Simulation summary

| Formula | Symmetry | Functional | Mixing enthalpy with respect to I4/mcm TlHBr<sub>2</sub> and I4/mcm TlHI<sub>2</sub> [meV per atom] |
|---|---|---|---|
| TlHIBr | Ima2 | rVV10 | 1.864 |
| Tl2H2IBr3 | Fmm2 | TPSS | 1.744 |